{"formula": "CoHf6Se2", "sg": "P-62m", "xc": "rVV10", "elastic constant C33 [GPa]": 209.0, "elastic constant C44 [GPa]": 82.97, "Poisson's ratio (Hill average)": 0.275, "longitudinal speed of sound in a polycrystal [km/s]": 4.202, "transverse speed of sound in a polycrystal [km/s]": 2.340, "elastic Debye temperature [K]": 289.5}
{"formula": "SnSc3N2", "sg": "P6_3/mmc", "xc": "DFT-PBEsol", "elastic constant C33 [GPa]": 267.0, "elastic constant C44 [GPa]": 90.47, "Poisson's ratio (Hill average)": 0.209, "longitudinal speed of sound in a polycrystal [km/s]": 7.142, "transverse speed of sound in a polycrystal [km/s]": 4.334, "elastic Debye temperature [K]": 582.6}